Crystal  Symmetry  System  Theory  Remark  Result
Si4GeSn3  Amm2  neutral Si vacancy (site 1 of 3), 32-atom cell  mBEEF  -  calculated HOMO-LUMO energy gap ΔE_HL 0.000 eV
sulphotsumoite (Bi₃Te₂S)  -  substitutional P on the Te site (3-fold site), 1 in 16  optB88-vdW  -  calculated HOMO-LUMO energy gap ΔE_HL 0.000 eV
ordered WS₀.₂₅Te₁.₇₅  #156  substitutional Sb on the Te site (site 1 of 7), 1 in 28  vdW-DF2  -  calculated HOMO-LUMO energy gap ΔE_HL 0.000 eV
LiCa₄B₃N₆  #229  substitutional Sb on the Ca site, 12.5% Sb  DD-RSH-CAM  -  calculated HOMO-LUMO energy gap ΔE_HL 0.000 eV
ordered GeSe₀.₄Te₀.₆  #8  neutral Ge vacancy (site 4 of 5), 30-atom cell  hybrid DFT (HSE06)  -  calculated HOMO-LUMO energy gap ΔE_HL 0.000 eV
open-framework elemental silicon (Si24)  -  substitutional Ag (site 1 of 3), 4.17% Ag  WC  -  calculated HOMO-LUMO energy gap ΔE_HL 0.000 eV
ordered InP₀.₄As₀.₄Sb₀.₂  #8  neutral interstitial H atom, 30-atom cell  OFR2  -  calculated HOMO-LUMO energy gap ΔE_HL 0.000 eV
ordered In₀.₇₅Ga₀.₂₅Sb  #8  substitutional Se on the Sb site (site 6 of 8), 1 in 24  hybrid DFT (HSE06)  -  calculated HOMO-LUMO energy gap ΔE_HL 0.000 eV
Hf₄Zr₂Ti₂AsS₁₅  #1  -  rVV10  -  calculated HOMO-LUMO energy gap ΔE_HL 0.000 eV
bismuth tetroxide  #2  substitutional Ir on the Bi site (6-fold site), 1 in 12  CAM-B3LYP  -  calculated HOMO-LUMO energy gap ΔE_HL 3.675 eV; total spin moment per cell 2 μB; max. atomic spin moment m_s 1.069 μB
Sb₄Te₃  #166  substitutional Zr on the Sb site (6-fold site), 1 in 16  hybrid DFT (HSE06)  -  calculated HOMO-LUMO energy gap ΔE_HL 0.000 eV
ordered Sn₀.₂₅Ge₀.₁₂₅Si₀.₆₂₅  #156  neutral Si self-interstitial, 64-atom cell  hybrid DFT (HSE06)  -  calculated HOMO-LUMO energy gap ΔE_HL 0.033 eV
Ba₃NiSb₂O₉  #164  neutral interstitial Cu atom, 30-atom cell  BEEF-vdW  doubtful: the moment doesn't fit the electron count, so bands are partly filled on this k-mesh  calculated HOMO-LUMO energy gap ΔE_HL 0.000 eV
ordered Ga₀.₇₅Al₀.₂₅P₀.₃₇₅As₀.₆₂₅  #6  neutral As vacancy (site 2 of 5), 32-atom cell  DFT-PBEsol  -  calculated HOMO-LUMO energy gap ΔE_HL 0.000 eV
Sr₃Al₂Ge₄  #12  substitutional Zn on the Al site, 1 in 6  MS0  -  calculated HOMO-LUMO energy gap ΔE_HL 0.000 eV
rh-indium sesquioxide  -  substitutional Ir on the In site, 1 in 12  hybrid DFT (HSE06)  -  calculated HOMO-LUMO energy gap ΔE_HL 0.871 eV; total spin moment per cell 0.000 μB; max. atomic spin moment m_s 0.001 μB
LaVO3  Pnma  Cl substituting for O (5-fold site), 1 in 24  DFT (r2SCAN)  not the ground state  calculated HOMO-LUMO energy gap ΔE_HL 0.030 eV
Sn₂PtS₃Se₃  #156  substitutional Sb on the Sn site (site 2 of 2), 1 in 8  r²SCAN+D3(BJ)  doubtful: the moment doesn't fit the electron count, so bands are partly filled on this k-mesh  calculated HOMO-LUMO energy gap ΔE_HL 0.000 eV
Ga₇P₄Sb₃  #8  -  hybrid DFT (HSE06)  -  calculated HOMO-LUMO energy gap ΔE_HL 0.085 eV
lutetium digermanate  #12  neutral Ge vacancy, 33-atom cell  HISS  -  calculated HOMO-LUMO energy gap ΔE_HL 4.255 eV; total spin moment per cell 4 μB; max. atomic spin moment m_s 0.901 μB
TlSe-type In₀.₅Ga₀.₅Te  -  -  DFT (r2SCAN)  -  calculated HOMO-LUMO energy gap ΔE_HL 0.064 eV
In₄Ga₃As₆Sb  #8  substitutional Sn on the As site (site 2 of 6), 1 in 18  hybrid DFT (HSE06)  -  calculated HOMO-LUMO energy gap ΔE_HL 0.000 eV
BaScAuSe3  P21/m  neutral Ba vacancy, 24-atom cell  DFT-PBEsol  -  calculated HOMO-LUMO energy gap ΔE_HL 0.000 eV
CaSn₃Se₄  #65  neutral antisite Sn on the Se sublattice (next to 1 Ca and 5 Sn), 32-atom cell  hybrid DFT (HSE06)  -  calculated HOMO-LUMO energy gap ΔE_HL 0.000 eV